First-principles data

TiCo2In (space group Fm-3m), using the HfCo2In cell parameters; DFT (PBEsol); electronic DOS in a window of about ±0.2 eV centered on the Fermi energy: 0.470 states/eV per atom; mean Fermi velocity ⟨vF⟩: 3.423 10⁵ m/s; spin polarization near EF: 68.37 %; maximum atom-resolved spin moment: 0.712 μ_B
MgCuZnCdSe4 (space group I-4); optB86b-vdW; electronic DOS in a window of about ±0.2 eV centered on the Fermi energy: 0.670 states/eV per atom
In2Au4PBi (space group I4/mmm); AM05 (remark: doubtful); electronic DOS in a window of about ±0.2 eV centered on the Fermi energy: 0.493 states/eV per atom
CuY3N (space group Pm-3m); DFT-LDA; electronic DOS in a window of about ±0.2 eV centered on the Fermi energy: 1.196 states/eV per atom
RuCu2Ag (space group P3m1); DFT (PBEsol); electronic DOS in a window of about ±0.2 eV centered on the Fermi energy: 0.820 states/eV per atom; mean Fermi velocity ⟨vF⟩: 4.191 10⁵ m/s; shear modulus (VRH average): 58.79 GPa; Young's modulus (Voigt–Reuss–Hill average): 159.4 GPa; elastic stiffness coefficient c11: 293.9 GPa; elastic stiffness coefficient c12: 182.0 GPa
hexagonal zirconium(II) oxide, uniaxial strain ε = -0.8% along [1-100]; r2SCAN meta-GGA; electronic DOS in a window of about ±0.2 eV centered on the Fermi energy: 0.027 states/eV per atom; strain energy: 0.769 meV/atom; σ_uniaxial (tensile > 0): -2.404 GPa
ruthenium monosilicide (RuSi) (space group P21/c); optB88-vdW; electronic DOS in a window of about ±0.2 eV centered on the Fermi energy: 0.578 states/eV per atom
BaAuSn3 (space group I4mm); HISS; electronic DOS in a window of about ±0.2 eV centered on the Fermi energy: 0.183 states/eV per atom